Simulation summary

r2SCAN+rVV10 run on Ta3TeBr4Cl3 (P3m1) finished: average net Bader charge per Ta atom = 1.53 e, average net Bader charge per Te atom = -0.42 e, average net Bader charge per Br atom = -0.59 e, average net Bader charge per Cl atom = -0.61 e
r²SCAN run on Al7Ag2LaCa2 (R-3m) finished: average net Bader charge per Ca atom = 1.27 e, average net Bader charge per La atom = 1.44 e, average net Bader charge per Ag atom = -1.32 e, average net Bader charge per Al atom = -0.19 e
r²SCAN run on RhRu2YC (P4/mmm) finished: average net Bader charge per Y atom = 1.68 e, average net Bader charge per Ru atom = -0.18 e, average net Bader charge per Rh atom = -0.34 e, average net Bader charge per C atom = -0.98 e
r2SCAN+rVV10 run on CuCs2I3 (C2/c) finished: average net Bader charge per Cs atom = 0.81 e, average net Bader charge per Cu atom = 0.32 e, average net Bader charge per I atom = -0.65 e
r2SCAN+U run on Li4MnV3P4O16 (Pm) finished: average net Bader charge per Li atom = 0.91 e, average net Bader charge per Mn atom = 1.60 e, average net Bader charge per V atom = 1.58 e, average net Bader charge per P atom = 3.86 e, average net Bader charge per O atom = -1.59 e
r²SCAN run on Ga2ZnMg4 (Cmcm) finished: average net Bader charge per Mg atom = 1.46 e, average net Bader charge per Zn atom = -2.22 e, average net Bader charge per Ga atom = -1.81 e
r²SCAN run on Sn2Pd2La3 (Pbcm) finished: average net Bader charge per La atom = 1.33 e, average net Bader charge per Pd atom = -1.05 e, average net Bader charge per Sn atom = -0.95 e
r²SCAN run on Sr2NiPd3Ge4 (P-4m2) finished: average net Bader charge per Sr atom = 1.41 e, average net Bader charge per Ni atom = -0.23 e, average net Bader charge per Pd atom = -0.75 e, average net Bader charge per Ge atom = -0.08 e
r²SCAN run on Cu4Zr3Mg (I4/mmm) finished: average net Bader charge per Mg atom = 1.55 e, average net Bader charge per Zr atom = 1.30 e, average net Bader charge per Cu atom = -1.36 e
r²SCAN run on FeAgOSe (P4/nmm) finished: average net Bader charge per Ag atom = 0.40 e, average net Bader charge per Fe atom = 1.55 e, average net Bader charge per O atom = -1.27 e, average net Bader charge per Se atom = -0.68 e
r²SCAN run on CuInCrS4 (Imma) finished: average net Bader charge per Cu atom = 0.68 e, average net Bader charge per In atom = 1.42 e, average net Bader charge per Cr atom = 1.42 e, average net Bader charge per S atom = -0.88 e
r²SCAN run on Au2CaSi2 (P4/nmm) finished: average net Bader charge per Ca atom = 1.45 e, average net Bader charge per Au atom = -1.17 e, average net Bader charge per Si atom = 0.44 e
r2SCAN+U run on WEuF6 (C2/m) finished: average net Bader charge per Eu atom = 2.00 e, average net Bader charge per W atom = 2.59 e, average net Bader charge per F atom = -0.76 e
r²SCAN run on orthorhombic RuScSi finished: average net Bader charge per Sc atom = 1.58 e, average net Bader charge per Ru atom = -1.42 e, average net Bader charge per Si atom = -0.16 e
r²SCAN run on In2BaO4 (Fd-3m) finished: average net Bader charge per Ba atom = 1.53 e, average net Bader charge per In atom = 1.90 e, average net Bader charge per O atom = -1.34 e
r²SCAN run on GaAgY (Imm2) finished: average net Bader charge per Y atom = 1.68 e, average net Bader charge per Ag atom = -1.01 e, average net Bader charge per Ga atom = -0.67 e